Simulation summary

rhombohedral calcium platinum oxide Ca2Pt3O8 (R-3m) by r2SCAN → net moment 0.00 μB per atom
NaMn3B2O9 (C2/m) by r2SCAN (remark: the magnetic order is undecided) → net moment 0.53 μB per atom
IrGa (P213) by PBE → net moment 0.00 μB per atom
orthorhombic intermetallic VMoNi4 (Pmmm) by r2SCAN → net moment 0.00 μB per atom
hexagonal SrBeSi2N4 (P-62c) by PBE → net moment 0.00 μB per atom
tetragonal intermetallic Li2Gd2InSn (P-4m2) by r2SCAN → net moment 0.00 μB per atom
VTeSe (P3m1) by r2SCAN (remark: the magnetic order is undecided) → net moment 0.42 μB per atom
rhombohedral cesium vanadium oxide Cs3V7O16 (R3m) by r2SCAN+U → net moment 0.23 μB per atom
cubic cesium thorium uranium selenide Cs2ThUSe6 (Fm-3m) by r2SCAN+rVV10 → net moment 0.00 μB per atom
monoclinic potassium magnesium bromide KMgBr3 (Pm) by r2SCAN → net moment 0.00 μB per atom
trigonal lithium scandium telluride LiScTe2 (P-3m1) by r2SCAN → net moment 0.00 μB per atom
rhombohedral NaZn4Sb2As (R-3m) by r2SCAN → net moment 0.00 μB per atom
orthorhombic rhenium beryllium silicide Re3Be2Si4 (Immm) by r2SCAN (remark: the magnetic order is undecided) → net moment 0.03 μB per atom
cubic lithium magnesium germanide Li2MgGe (F-43m) by PBE → net moment 0.00 μB per atom
TlCuF3 (Pm-3m) by r2SCAN → net moment 0.20 μB per atom
rhombohedral zinc iron aluminum oxide Zn2FeAl3O8 (R-3m) by r2SCAN+U → net moment 0.00 μB per atom